Computed values

a free-standing (011) film of 8 cation layers cut from monoclinic (P21/c) Hf0.5Zr0.5O2, Hf and Zr in alternate planes, with 3 HCl taken up on each face per 38 Å² cell | one-shot HSE06 on r²SCAN+rVV10 orbitals and geometries (remark: this method missed its lab check; some molecules are loosely bound and turn easily; sensitive to the arrangement of H; the k-mesh can miss a band edge) | ionisation energy I from bulk Ev at the face with higher E_vac 9.50 eV | ionization energy (IE) from the bulk VBM to the lower of the two faces' vacuum levels 8.72 eV